DFT results

We ran GGA-PBEsol on Ba2SeSO6 (Pm, #6) and found that its bulk modulus is 52 GPa.

When MgCdZn2S4 (R3m, #160) is calculated with GGA-PBE, the bulk modulus is 60 GPa.

When AgHf2N3 (R-3m, #166) is calculated with PET-OMAD-S (machine-learned potential), the bulk modulus is 187 GPa.

We ran AM05 on ordered CsI0.75Br0.25 (Im-3m, #229) and found that its bulk modulus is 12 GPa.

We ran GGA-PBEsol on Ag4TiS4 (I-42m, #121) and found that its bulk modulus is 57 GPa.

We ran GGA-PBEsol on Zn2HfO4 (Fd-3m, #227) and found that its bulk modulus is 173 GPa.

We ran EAM (force field) on NiAgCu2 (I-4m2, #119) and found that its bulk modulus is 112 GPa.

We ran PET-OMAD-S (machine-learned potential) on ordered Hf0.5Ti0.5N (P4/nmm, #129) and found that its bulk modulus is 247 GPa.

When FeCo2Pd5 (Pm, #6) is calculated with MACE-MPA-0 (machine-learned potential), the bulk modulus is 170 GPa.

When Ge11Si (P3m1, #156) is calculated with PET-OMAD-S (machine-learned potential), the bulk modulus is 66 GPa.

When SnSi3CGe3 (Cm, #8) is calculated with GGA-PBEsol, the bulk modulus is 92 GPa.

When SnSi2Ge3 (P3m1, #156) is calculated with PET-OMAD-S (machine-learned potential), the bulk modulus is 64 GPa.

When Cs2Li2Br3Cl (P4mm) is calculated with PET-OMat-S (machine-learned potential), the bulk modulus is 14 GPa.

We ran PET-OMAD-S (machine-learned potential) on Mg4SnSi3N8 (R3m, #160) and found that its bulk modulus is 143 GPa.

We ran SevenNet-l3i5 (machine-learned potential) on AgFeAs (P4/nmm) (remark: doubtful: it relaxed to a cell whose proportions differ from the given one's by over 8%) and found that its bulk modulus is 107 GPa.

When Sn3Si4 (R3m, #160) is calculated with MACE-MPA-0 (machine-learned potential), the bulk modulus is 69 GPa.

We ran GGA-PBEsol on PtPb4 (Ccce, #68) and found that its bulk modulus is 53 GPa.

We ran PET-OMAD-S (machine-learned potential) on Nb3V3As2 (R32, #155) and found that its bulk modulus is 174 GPa.

We ran PET-OMat-S (machine-learned potential) on TaNb3P3N (Pm, #6) and found that its bulk modulus is 207 GPa.

When InSc2AlO6 (R3, #146) is calculated with MACE-MPA-0 (machine-learned potential), the bulk modulus is 168 GPa.

When Ta2Nb4N3 (C2/m) is calculated with PET-MAD-S 1.6 (machine-learned potential), the bulk modulus is 224 GPa.

We ran GGA-PBEsol on AlInN2 (P-4m2) and found that its bulk modulus is 166 GPa.

We ran PET-MAD-S 1.6+D3(BJ) (machine-learned potential) on HfSn3Zr4S16 (C2/m, #12) and found that its bulk modulus is 35 GPa.

When Mg4ZnO5 (R-3m) is calculated with GGA-PBEsol, the bulk modulus is 166 GPa.